Calculated properties

cubic Ni3Si (trinickel silicide) (Pm-3m), W diffusion via vacancies, on Ni's site, paired with a vacancy of Ni by optB86b-vdW on r2SCAN geometries (remark: the same calculation in r2SCAN missed its lab check; an upper bound) => diffusion activation energy at constant vacancy concentration 0.67 eV
trigonal intermetallic Ni2Al3 (P-3m1), Na diffusion via vacancies, on Ni's site, paired with a vacancy of Ni by RPBE on r2SCAN geometries (remark: the same calculation in r2SCAN missed its lab check; an upper bound) => diffusion activation energy at constant vacancy concentration 1.09 eV